{"compound": "chlorinated (0001) surface of α-Al2O3 bearing 5.1 terminal chlorine atoms and 5.1 bridging OH groups per square nanometer", "system": "etch step *AlCl + HF(g) → *AlCl-F + H (on 1 O) (HF splitting its H-F bond), 1.37 nm² supercell", "method": "r2SCAN+rVV10", "new Al-F bond length in the product [angstrom]": 1.78}